Calculated properties

Q: What does rev-vdW-DF2 give for a bilayer of GaSe-type Ga2SSe (Se-Ga-Ga-S from the bottom) on GaS in AbbA BccB stacking (atomic planes listed from the bottom, A/B/C for anions, layers strained to share one in-plane unit cell) (remark: not checked against measurements)?
A: The ΔV (top vacuum − bottom vacuum) is -253.6 mV, the frequency of the shearing vibration between rigid layers is 14.1 cm^-1 and the layer-breathing mode (LBM) frequency for rigid layers is 28.0 cm^-1.

Task: estimate the r²SCAN+rVV10//rev-vdW-DF2 result for cleavage of AlCl3* into AlCl2* + Cl* on an Al3Ta(110) slab terminated by Al and pre-covered by 8.6 CH3O per nm² (supercell area of 1.4 nm²) (remark: the same calculation in rev-vdW-DF2 missed its lab check on clean surfaces' barriers; the saddle has no imaginary mode on a rigid slab; the surface itself rearranges; counts from the reactant's rearranged layer; the top may be too high, as its layer is in a higher form than the reactant's).
Answer: transition-state energy relative to the gas-phase reactant 0.77 eV

Task: estimate the r²SCAN on HSE06 geometries result for a Ge–Ge defect pair (Ge(Al)–Ge(Al)) in alpha-alumina (charge +1, spin 1/2, about C3 symmetry, nucleus: Al with 6 O at 1.83 to 2.00 Å, 3.4 Å from the atom with the most spin, mean of 3 alike) (remark: this charge is never the stable one; the sign means little, as η is near 1).
Answer: ²⁷Al quadrupolar coupling constant -2.86 MHz

Q: What does r²SCAN+rVV10 give for the band of the Si-O stretch of O bonded to Si and Zn (one mode per cell) at the reacting site after the step Zn-O-H* + HfCl4 → Zn-O-HfCl3* + HCl (earlier: ZnMe2 binds at O-H and loses Me as CH4, then H2O replaces the grafted group's Me with OH, releasing CH4) on α-cristobalite SiO2(101) surface with 4.9 single silanol groups per nm² (1.6 nm² surface cell) (remark: the product may have lower forms)?
A: The mean length of the bonds involved in the stretch is 1.587 Å and the Cartesian interatomic force constant along the bond is 32.4 eV/Å².

Task: estimate the r²SCAN result for interstitial Ag in TiSi2 in Cmcm (remark: not checked against measurements).
Answer: Ag defect formation energy (reference: elemental bulk Ag) 4.73 eV

Task: estimate the HSE06//r²SCAN+rVV10 result for the removal of one surface atom as AlBr3(g) on AlN(0001), with OH on three in four of the top Al atoms and H2O on the rest, after replacing 9.0 OH per nm² by Br (1.00 nm² cell) (remark: not checked against measurements; a rebuilt layer, which a real surface needn't reach; an upper bound; the polar slab has an unscreened field; the starting surface has a lower form).
Answer: ΔE_removal at the most favorable site found, with any ligands drawn from the surface 2.08 eV

Q: What does optB88-vdW//rev-vdW-DF2 give for the reaction Si2H6* → 2 SiH3* on Ni/Si-terminated NiSi(111) precovered with 1.9 (Cp) per nm² (supercell area of 1.54 nm²) (remark: not checked against measurements)?
A: The energy change of the surface reaction, each species adsorbed on its own is -1.51 eV.

Task: estimate the r²SCAN result for a Co-on-Ga substitution in luzonite-type Ga0.75Al0.25As (chemically ordered alloy).
Answer: Bader charge of the Co atom in charge state -1 0.56 e